Calculated properties

DD-RSH-CAM predicts that an Y-for-Si substitution in ordered Ge0.25Si0.75 [No. 115] (ordered alloy, host site 2g (neighbors: 2 × Si, 2 × Ge, ⟨d⟩ = 2.38 Å)) (remark: a charge may not be stable; unreliable, as a larger cell changes the relaxation energy greatly; this method missed its lab check on levels) has an average vibrational quantum for electron capture by a centre of charge 0 of 12 meV.
DD-RSH-CAM predicts that a Mn-for-Si substitution in zincblende Ge0.5Si0.5 (remark: may be too deep; unreliable, as a larger cell changes the relaxation energy greatly; this method missed its lab check on levels) has an average vibrational quantum for electron capture by a centre of charge 0 of 32 meV.
r2SCAN with HSE06 band edges predicts that a Sr substitutional in diamond-cubic Ge (remark: an unsure finite-size correction; not converged with the cell's size; a charge may not be stable; unreliable, as a larger cell changes the relaxation energy greatly; this method missed its lab check on levels) has an avg. phonon energy (h⁺ capture at q = -2) of 13 meV.
r2SCAN with HSE06 band edges predicts that a Ta-for-B substitution in zincblende BP (remark: a charge may not be stable; unreliable, as a larger cell changes the relaxation energy greatly) has an average vibrational quantum for electron capture by a centre of charge +1 of 22 meV.
DD-RSH-CAM predicts that a Re substitutional in Si-I (remark: unreliable, as a larger cell changes the relaxation energy greatly) has an average vibrational quantum for electron capture by a centre of charge 0 of 40 meV.
DD-RSH-CAM gives a K-for-Ga substitution in zincblende GaAs (remark: a charge may not be stable; unreliable, as a larger cell changes the relaxation energy greatly) an avg. phonon energy (h⁺ capture at q = -2) of 15 meV.
r2SCAN+rVV10 with HSE06 band edges predicts that an As-for-Se substitution in wurtzite CdSe [No. 186] (remark: unreliable, as a larger cell changes the relaxation energy greatly; this method missed its lab check on levels) has an average vibrational quantum for electron capture by a centre of charge 0 of 19 meV.
r2SCAN+rVV10 with HSE06 band edges predicts that a Cr-for-In substitution in zincblende InP (remark: unreliable, as a larger cell changes the relaxation energy greatly; this method missed its lab check on levels) has an average vibrational quantum for electron capture by a centre of charge +1 of 29 meV.
DD-RSH-CAM predicts that C on Te's site in trigonal Te [P3121] (remark: an unsure finite-size correction; a charge may not be stable; unreliable, as a larger cell changes the relaxation energy greatly; this method missed its lab check on levels) has an avg. phonon energy (h⁺ capture at q = -2) of 17 meV.
HSE gives Ta on Ge's site in alpha-GeSe [Pnma] (remark: a charge may not be stable; unreliable, as a larger cell changes the relaxation energy greatly) an average vibrational quantum for electron capture by a centre of charge +1 of 10 meV.
DD-RSH-CAM predicts that a Ru-for-B substitution in cubic BAs [No. 216] (remark: unreliable, as a larger cell changes the relaxation energy greatly) has an avg. phonon energy (h⁺ capture at q = 0) of 37 meV.
DD-RSH-CAM gives interstitial C in AlSb [No. 216] (remark: a lower state may be missing; a charge may not be stable; unreliable, as a larger cell changes the relaxation energy greatly; this method missed its lab check on levels) an avg. phonon energy (h⁺ capture at q = -1) of 25 meV.
DD-RSH-CAM predicts that a Cr-for-W substitution in 2H-WS2 [No. 194] (remark: unreliable, as a larger cell changes the relaxation energy greatly; this method missed its lab check on levels) has an avg. phonon energy (h⁺ capture at q = -1) of 23 meV.